Calculated properties

crystal; system; method; remark; lattice thermal conductivity at 300 K (with only the defect's mass change) [W/(m K)]
4H-carborundum; H substituting for C, 4H, C k site, -1 charge state, off-center H, free-carrier scattering neglected, defect concentration 1×10²⁰ cm⁻³, directionally averaged; r2SCAN + T-matrix and Boltzmann transport; "this method missed its lab check on dopants that give free carriers; rough, as a distortion around the defect is nearly unstable"; 410